Calculations on Bi on Si's site next to Sb on Si's site in diamond cubic Si in Fd-3m (charge 0, atom: Si with 3 Si at 2.33 to 2.35 Å and 1 Sb at 2.52 Å, 2.5 Å from the defect) with r2SCAN ΔSCF (remark: such values missed their lab check; one k-point can split like atoms by about 0.3 eV; the frozen core may make Si's shifts 10 to 20% too large) yield a change in silicon 2p binding energy from its perfect-crystal value of 0.07 eV, an initial-state Si 2p binding-energy shift with respect to the pristine crystal of 0.24 eV and a ΔE_B(Si 2p) due to final-state effects (vs. the pristine host) of -0.17 eV.

With r2SCAN ΔSCF on HSE06 geometries, we obtain for a Si atom (bonded to 1 O at 1.64 Å and 3 Si at 2.33 to 2.35 Å; 3.0 Å from the defect's centre; 2.4 Å into the Si from the interface) at a regular Si-Si bond with added H (charge -1; 0.5 Å into the Si from the interface) in a stack of SiO2 on Si(001) (model 3) (remark: atoms' shifts narrowly missed their lab check; one small model of the interface; the passivant doesn't stay bonded at the defect; the named bond stays whole, and another breaks; the frozen core made Si's shifts 12% too large in test molecules) a Si 2p binding energy minus its mean over interior atoms of the silicon without the defect of 0.22 eV.